crystal; symmetry; method; calculated density [g/cc]; decomposition energy ΔE_d (compound minus competing phases) [meV per atom]; cohesion energy [eV/atom]; density of states at the Fermi energy [per eV per atom]
Li4H; #166; DFT-r2SCAN; 0.63; 42; 1.87; 0.26